Calculated properties

PBE0@PBE predicts that CsRbTeBr₆ (space group No. 216) has a calculated largest energy gap near the Fermi level of 3.520 eV and a calculated E_LUMO − E_HOMO of 3.520 eV.
MS2 predicts that ordered Sn₀.₅Ge₀.₅S₂ (space group No. 156) has a calculated largest energy gap near the Fermi level of 0.964 eV and a calculated E_LUMO − E_HOMO of 0.964 eV.
HSE06@PBE predicts that a neutral sulfur monovacancy (V(S)) (next to 3 Sn) in SnPtS₂Se₂ (space group No. 156) (supercell size: 24 atoms) has a calculated largest energy gap near the Fermi level of 0.897 eV and a calculated E_LUMO − E_HOMO of 0.897 eV.
HSE06@PBE gives a neutral O interstitial in LiBSiO4 (space group I-4) (35-atom cell) a calculated largest energy gap near the Fermi level of 6.773 eV and a calculated E_LUMO − E_HOMO of 6.773 eV.
PBE+D3(BJ) gives the neutral hafnium self-interstitial (Hfᵢ) in ordered HfPtS₃.₅Se₀.₅ (space group No. 1) (supercell size: 24 atoms) a calculated largest energy gap near the Fermi level of 0.264 eV and a calculated E_LUMO − E_HOMO of 0.264 eV.
HSE03 predicts that a sheet of TeI has a calculated largest energy gap near the Fermi level of 1.428 eV and a calculated E_LUMO − E_HOMO of 1.428 eV.
DFT (PBEsol) predicts that a neutral silicon monovacancy (V(Si)) (4-fold site) in spinel Si₃N₄ (supercell size: 28 atoms) has a calculated largest energy gap near the Fermi level of 1.928 eV and a calculated E_LUMO − E_HOMO of 0.554 eV. Experimentally, undoped Si3N4 (c (cubic), Fd-3m) has a band gap of 4.8 eV.
DFT (PBEsol) predicts that Si₂N₂O (space group No. 36) has a calculated largest energy gap near the Fermi level of 5.632 eV and a calculated E_LUMO − E_HOMO of 5.632 eV.
PBE+D3(BJ) predicts that a phosphorus dopant on a selenium site (P(Se)) (next to 3 Mo) in ordered W₀.₂₅Mo₀.₇₅S₁.₅Se₀.₅ (space group No. 156) (dopant: P, 16.7%) has a calculated largest energy gap near the Fermi level of 0.241 eV and a calculated E_LUMO − E_HOMO of 0.000 eV.
DFT (PBE) predicts that B substituting for C (site 5 of 5) in SnSi4C5 (space group Cm) (1 in 15) has a calculated largest energy gap near the Fermi level of 1.180 eV and a calculated E_LUMO − E_HOMO of 0.000 eV.
HSE06 hybrid DFT predicts that a neutral selenium monovacancy (V(Se)) in cubic Na₃SbSe₄ (supercell size: 32 atoms) has a calculated largest energy gap near the Fermi level of 1.777 eV and a calculated E_LUMO − E_HOMO of 1.777 eV.
HSE06@PBE predicts that a neutral tantalum antisite on the aluminum site (Ta(Al)) in AlTaO₄ (space group No. 12) (supercell size: 36 atoms) has a calculated largest energy gap near the Fermi level of 4.002 eV and a calculated E_LUMO − E_HOMO of 1.726 eV.